- beta-brass (CuZn) (Pm-3m), (110) surface, 8.4 Å film: MACE-MPA-0 (machine-learned potential) surface energy per unit area 1.02 J m⁻²
- ilmenite-type magnesium metasilicate, (0001) facet, slab thickness = 18.3 Å: TPSS (remark: doubtful: it includes the strain energy of another functional's geometry) surface energy per unit area 1.02 J m⁻²
- trigonal CaAl2Si2 (P-3m1, no. 164), (11-20) facet, slab thickness = 4.1 Å: MACE-MPA-0 (machine-learned potential) surface energy per unit area 0.92 J m⁻²
- hexagonal tantalum phosphide (P-6m2, no. 187), (11-20) facet, slab thickness = 10.0 Å: PBEsol surface energy per unit area 2.98 J m⁻²
- orthorhombic iron ditelluride, (010) facet, slab thickness = 12.3 Å: LDA (remark: doubtful) surface energy per unit area 1.12 J m⁻²
- CoCu3 (Cmcm), (001) surface, 5.3 Å film: PBE (remark: doubtful: it includes the strain energy of another functional's geometry) surface energy per unit area 2.04 J m⁻²
- orthorhombic FePt2Ni (Pmmm, no. 47), (110) facet, slab thickness = 4.3 Å: PET-OMat-S (machine-learned potential) surface energy per unit area 1.66 J m⁻²
- WGeSi (I4mm), (110) surface, 4.6 Å film: rev-vdW-DF2 surface energy per unit area 2.06 J m⁻²
- cubic LuGa3 (Pm-3m, no. 221), (111) facet, slab thickness = 12.0 Å: LDA (remark: doubtful: it includes the strain energy of another functional's geometry) surface energy per unit area 1.21 J m⁻²
- trigonal TaNbC (P3m1, no. 156), (11-20) facet, slab thickness = 7.8 Å: PBEsol (remark: doubtful: it includes the strain energy of another functional's geometry) surface energy per unit area 3.53 J m⁻²
- CoCu2 (I4/mmm), (001) surface, 22.0 Å film: PBEsol surface energy per unit area 1.87 J m⁻²
- rocksalt zirconium nitride (Fm-3m, no. 225), (110) facet, slab thickness = 9.6 Å: PET-OMat-S (machine-learned potential) surface energy per unit area 2.25 J m⁻²
- tetragonal HfCoNiSi2 (I-4m2, no. 119), (100) facet, slab thickness = 5.6 Å: PBE surface energy per unit area 2.34 J m⁻²
- trigonal Ga2AlAs3 (P3m1, no. 156), (11-20) facet, slab thickness = 6.0 Å: PBE+D3(BJ) (remark: doubtful: it includes the strain energy of another functional's geometry) surface energy per unit area 0.90 J m⁻²
- tetragonal ordered AlP0.4As0.6 (I-4m2, no. 119), (100) facet, slab thickness = 7.9 Å: PET-MAD-S 1.6 (machine-learned potential) surface energy per unit area 0.89 J m⁻²
- hexagonal TiCu (P-6m2, no. 187), (11-20) facet, slab thickness = 6.8 Å: PET-MAD-S 1.6 (machine-learned potential) surface energy per unit area 1.77 J m⁻²